{"formula": "clean Mo(110) vs. amorphous SiO2 with 4.1 OH/nm²", "case": "initial uptake of tricarbonyl(cycloheptatriene)molybdenum after the inhibitor pyridine (100 Pa; a layer with a one-molecule gap in each cell wherever it stays), precursor pressure at the surface 10 Pa", "xc": "transition-state theory on r²SCAN+rVV10 (no better than guessing on published processes)", "remark": "this method missed its lab check on sticking probabilities; first steps on ideal surfaces, not a film's selectivity; one patch of a glass that a learned potential made; the slab has a lower form; this approach missed its lab check on selectivity; uptake on Mo(110) is rough; uptake on SiO2 may be too low", "decadic logarithm of the uptake rate ratio r(Mo(110))/r(SiO2) at 150 °C": -7.5}